arsenopyrite-type rhodium diantimonide by r2SCAN => shortest Sb–X distance (X in the first shell) 2.602 angstrom, distance from antimony to the furthest atom in its first coordination sphere 2.871 angstrom
Ga$_{8}$P$_{4}$As$_{3}$Sb (space group P3m1), uniaxially strained by +1% along [11$\bar{2}$0] by r2SCAN (remark: doubtful: the k-mesh, or the interpolation on it, may be too coarse) => shortest Sb–X distance (X in the first shell) 2.537 angstrom, distance from antimony to the furthest atom in its first coordination sphere 2.644 angstrom
In4BAs3Sb2 (space group Cm) by r2SCAN => shortest Sb–X distance (X in the first shell) 2.309 angstrom, distance from antimony to the furthest atom in its first coordination sphere 2.461 angstrom
AuSi$_{4}$Sb$_{2}$ (space group C2/m) by r2SCAN => shortest Sb–X distance (X in the first shell) 2.613 angstrom, distance from antimony to the furthest atom in its first coordination sphere 3.001 angstrom